According to r²SCAN, the 10 O atoms (those within 4 Å of the defect) at interstitial H (charge -1; as H on metal; nearest metals Zn at 1.6 Å, In at 1.9 Å, In at 3.1 Å, In at 3.3 Å and Zn at 3.5 Å) in amorphous indium gallium zinc oxide with an atomic ratio of In:Ga:Zn = 2:1:3 (remark: not checked against measurements; a learned potential made the glass; usually not the lowest form at this charge; without the cell's charged background, about 0.2 eV higher per unit of positive charge) has an average O 1s XPS binding-energy shift (initial-state approximation, referenced to the same atoms without the defect) of -0.11 eV.

At the r²SCAN level, the 13 O atoms (those within 4 Å of the defect) at an O vacancy (charge 0; the missing O was bonded to 1 Ga and 3 Zn; nearest metals Ga at 1.5 Å, Zn at 1.6 Å, Zn at 2.7 Å, Zn at 2.8 Å and Zn at 3.1 Å) in amorphous ternary oxide containing gallium and zinc in a mole ratio of 1 to 5 (remark: not checked against measurements; a learned potential made the glass) shows an average O 1s XPS binding-energy shift (initial-state approximation, referenced to the same atoms without the defect) of -0.17 eV.

At the r²SCAN level, the 13 O atoms (those within 4 Å of the defect) at an O vacancy holding one H (charge +1; as H on metal; the missing O was bonded to 2 Ga and 1 Zn; nearest metals Ga at 1.8 Å, Zn at 2.0 Å, Ga at 2.8 Å, Zn at 3.3 Å and Ga at 3.5 Å) in amorphous indium gallium zinc oxide with an atomic ratio of In:Ga:Zn = 1:3:2 (remark: not checked against measurements; a learned potential made the glass; includes a lasting rearrangement of the glass; without the cell's charged background, about 0.2 eV higher per unit of positive charge) shows an average O 1s XPS binding-energy shift (initial-state approximation, referenced to the same atoms without the defect) of -0.03 eV.

At the r²SCAN level, the 10 O atoms (those within 4 Å of the defect) at an O vacancy (charge 0; the missing O was bonded to 2 In and 1 Ga; nearest metals In at 1.5 Å, Ga at 1.7 Å, Zn at 2.5 Å, In at 2.7 Å and Ga at 3.0 Å) in reduced-density amorphous InGaZnO4 (ρ = 4.75 g cm⁻³) (remark: not checked against measurements; a learned potential made the glass; includes a lasting rearrangement of the glass) shows an average O 1s XPS binding-energy shift (initial-state approximation, referenced to the same atoms without the defect) of 0.03 eV.

According to r²SCAN, the 11 non-hydroxyl O atoms (those within 4 Å of the defect) at interstitial H (charge +1; as a hydroxyl; nearest metals Ga at 2.3 Å, Ga at 2.4 Å, Ga at 2.7 Å, Ga at 2.9 Å and Ga at 3.1 Å) in amorphous Ga-Zn oxide (Ga:Zn = 5:1) (remark: not checked against measurements; a learned potential made the glass; without the cell's charged background, about 0.2 eV higher per unit of positive charge) has an average O 1s XPS binding-energy shift (initial-state approximation, referenced to the same atoms without the defect) of 0.00 eV.

At the r²SCAN level, the 17 O atoms (those within 4 Å of the defect) at an O vacancy holding two H (charge 0; as two H on metals; the missing O was bonded to 4 In; nearest metals In at 1.7 Å, In at 2.4 Å, In at 2.4 Å, In at 2.8 Å and Zn at 3.7 Å) in amorphous ternary oxide containing indium and zinc in a mole ratio of 2 to 1 (remark: not checked against measurements; a learned potential made the glass; includes a lasting rearrangement of the glass) shows an average O 1s XPS binding-energy shift (initial-state approximation, referenced to the same atoms without the defect) of 0.24 eV.

At the r²SCAN level, the 11 non-hydroxyl O atoms (those within 4 Å of the defect) at interstitial H (charge +1; as a hydroxyl; nearest metals Zn at 2.2 Å, Zn at 2.5 Å, In at 2.7 Å, In at 2.8 Å and Zn at 2.8 Å) in amorphous ternary oxide containing indium and zinc in a mole ratio of 1 to 3 (remark: not checked against measurements; a learned potential made the glass; without the cell's charged background, about 0.2 eV higher per unit of positive charge) shows an average O 1s XPS binding-energy shift (initial-state approximation, referenced to the same atoms without the defect) of 0.13 eV.

At the r²SCAN level, the 12 non-hydroxyl O atoms (those within 4 Å of the defect) at interstitial H (charge -1; as a hydroxyl; nearest metals In at 2.4 Å, In at 2.7 Å, In at 2.8 Å, In at 2.8 Å and Zn at 3.2 Å) in amorphous In-Zn oxide (In:Zn = 5:1) (remark: not checked against measurements; a learned potential made the glass; it may ionize in a larger cell; metals trap two of the electrons, and in HSE06 such forms are almost never as stable as charge +1; includes a lasting rearrangement of the glass; without the cell's charged background, about 0.2 eV higher per unit of positive charge) shows an average O 1s XPS binding-energy shift (initial-state approximation, referenced to the same atoms without the defect) of 0.02 eV.

At the r²SCAN level, the 11 non-hydroxyl O atoms (those within 4 Å of the defect) at interstitial H (charge +1; as a hydroxyl; nearest metals Ga at 2.3 Å, Ga at 2.5 Å, Ga at 2.5 Å, Ga at 2.7 Å and Zn at 2.8 Å) in amorphous ternary oxide containing gallium and zinc in a mole ratio of 2 to 1 (remark: not checked against measurements; a learned potential made the glass; includes a lasting rearrangement of the glass; without the cell's charged background, about 0.2 eV higher per unit of positive charge) shows an average O 1s XPS binding-energy shift (initial-state approximation, referenced to the same atoms without the defect) of 0.10 eV.

At the r²SCAN level, the 90 O atoms in amorphous indium gallium zinc oxide with an atomic ratio of In:Ga:Zn = 1:1:2 (sample 8, generated by quenching, no defect introduced) (remark: not checked against measurements; a learned potential made the glass) shows a mean O 1s core-level binding-energy shift in the initial-state approximation for the 10 sites coordinated by 2 Ga and 1 Zn, referenced to the mean of all O sites of 0.08 eV, a mean O 1s core-level binding-energy shift in the initial-state approximation for the 5 sites coordinated by 1 Ga and 2 Zn, referenced to the mean of all O sites of -0.33 eV, a mean O 1s core-level binding-energy shift in the initial-state approximation for the 7 sites coordinated by 1 Ga and 3 Zn, referenced to the mean of all O sites of 0.30 eV, a mean O 1s core-level binding-energy shift in the initial-state approximation for the 7 sites coordinated by 2 In and 1 Ga, referenced to the mean of all O sites of -0.05 eV, a mean initial-state O 1s BE shift from the all-site mean for the 3 sites with 2 In, 1 Ga and 1 Zn nearest neighbours of 0.16 eV and a mean O 1s core-level binding-energy shift in the initial-state approximation for the 4 sites coordinated by 2 In and 1 Zn, referenced to the mean of all O sites of -0.47 eV.

According to r²SCAN, the 13 O atoms (those within 4 Å of the defect) at an O vacancy (charge 0; the missing O was bonded to 2 In and 2 Ga; nearest metals In at 2.0 Å, Ga at 2.0 Å, Ga at 2.4 Å, In at 2.9 Å and In at 3.4 Å) in amorphous In-Ga oxide (In:Ga = 1:1) (remark: not checked against measurements; a learned potential made the glass) has an average O 1s XPS binding-energy shift (initial-state approximation, referenced to the same atoms without the defect) of 0.16 eV.

At the r²SCAN level, the 84 O atoms in amorphous indium gallium zinc oxide with an atomic ratio of In:Ga:Zn = 1:1:4 (sample 5, generated by quenching, no defect introduced) (remark: not checked against measurements; a learned potential made the glass) shows a mean O 1s core-level binding-energy shift in the initial-state approximation for the 3 sites coordinated by 1 In and 2 Zn, referenced to the mean of all O sites of -0.14 eV, a mean O 1s core-level binding-energy shift in the initial-state approximation for the 18 sites coordinated by 1 In and 3 Zn, referenced to the mean of all O sites of 0.00 eV and a site-averaged O 1s binding energy shift ΔEB neglecting final-state effects for the 9 atoms with a first coordination shell of 4 Zn, relative to the overall O average of -0.09 eV.

According to r²SCAN, the 14 O atoms (those within 4 Å of the defect) at an O vacancy holding one H (charge +1; as H on metal; the missing O was bonded to 4 In; nearest metals In at 2.0 Å, In at 2.5 Å, In at 2.6 Å, In at 3.4 Å and In at 4.2 Å) in amorphous indium gallium zinc oxide with an atomic ratio of In:Ga:Zn = 10:1:1 (remark: not checked against measurements; a learned potential made the glass; without the cell's charged background, about 0.2 eV higher per unit of positive charge) has an average O 1s XPS binding-energy shift (initial-state approximation, referenced to the same atoms without the defect) of -0.05 eV.

According to r²SCAN, the 11 O atoms (those within 4 Å of the defect) at an O vacancy (charge +2; the missing O was bonded to 4 In; nearest metals In at 2.2 Å, In at 2.6 Å, In at 2.7 Å, In at 3.1 Å and In at 3.6 Å) in amorphous In-Ga-Zn oxide (In:Ga:Zn = 3:1:1) (remark: not checked against measurements; a learned potential made the glass; without the cell's charged background, about 0.2 eV higher per unit of positive charge) has an average O 1s XPS binding-energy shift (initial-state approximation, referenced to the same atoms without the defect) of -0.01 eV.

At the r²SCAN level, the 12 O atoms (those within 4 Å of the defect) at an O vacancy (charge +2; the missing O was bonded to 3 Ga; nearest metals Ga at 2.1 Å, Ga at 2.4 Å, Ga at 3.0 Å, Ga at 3.1 Å and Ga at 3.6 Å) in amorphous ternary oxide containing indium and gallium in a mole ratio of 1 to 5 (remark: not checked against measurements; a learned potential made the glass; includes a lasting rearrangement of the glass; without the cell's charged background, about 0.2 eV higher per unit of positive charge) shows an average O 1s XPS binding-energy shift (initial-state approximation, referenced to the same atoms without the defect) of 0.00 eV.

At the r²SCAN level, the 14 O atoms (those within 4 Å of the defect) at an O vacancy holding one H (charge -1; as H on metal; the missing O was bonded to 2 In, 1 Ga and 1 Zn; nearest metals Ga at 1.9 Å, Zn at 2.1 Å, In at 2.2 Å, In at 2.4 Å and In at 3.6 Å) in amorphous In-Ga-Zn oxide (In:Ga:Zn = 3:2:1) (remark: not checked against measurements; a learned potential made the glass; it may ionize in a larger cell; metals trap two of the electrons, and in HSE06 such forms are almost never as stable as charge +1; without the cell's charged background, about 0.2 eV higher per unit of positive charge) shows an average O 1s XPS binding-energy shift (initial-state approximation, referenced to the same atoms without the defect) of -0.02 eV.

At the r²SCAN level, the 8 non-hydroxyl O atoms (those within 4 Å of the defect) at interstitial H (charge -1; as a hydroxyl; nearest metals Ga at 2.3 Å, In at 2.8 Å, In at 2.8 Å, In at 2.9 Å and Ga at 2.9 Å) in amorphous indium gallium zinc oxide with an atomic ratio of In:Ga:Zn = 2:3:1 (remark: not checked against measurements; a learned potential made the glass; metals trap two of the electrons, and in HSE06 such forms are almost never as stable as charge +1; includes a lasting rearrangement of the glass; without the cell's charged background, about 0.2 eV higher per unit of positive charge) shows an average O 1s XPS binding-energy shift (initial-state approximation, referenced to the same atoms without the defect) of 0.05 eV.

According to r²SCAN, the 11 O atoms (those within 4 Å of the defect) at interstitial H (charge -1; as H on metal; nearest metals In at 1.8 Å, In at 2.3 Å, Ga at 2.4 Å, Ga at 2.6 Å and Ga at 2.9 Å) in amorphous ternary oxide containing indium and gallium in a mole ratio of 3 to 1 (remark: not checked against measurements; a learned potential made the glass; it may ionize in a larger cell; usually not the lowest form at this charge; without the cell's charged background, about 0.2 eV higher per unit of positive charge) has an average O 1s XPS binding-energy shift (initial-state approximation, referenced to the same atoms without the defect) of -0.13 eV.

At the r²SCAN level, the 18 O atoms (those within 4 Å of the defect) at an O vacancy with one H 2.1 Å away (charge -1; as H on metal; the missing O was bonded to 2 In and 1 Ga; the metals nearest to the vacant site are Ga at 1.5 Å, In at 1.7 Å, In at 2.3 Å, Ga at 3.8 Å and In at 3.9 Å) in amorphous indium gallium zinc oxide with an atomic ratio of In:Ga:Zn = 2:1:1 (remark: not checked against measurements; a learned potential made the glass; metals trap two of the electrons, and in HSE06 such forms are almost never as stable as charge +1; without the cell's charged background, about 0.2 eV higher per unit of positive charge) shows an average O 1s XPS binding-energy shift (initial-state approximation, referenced to the same atoms without the defect) of -0.09 eV.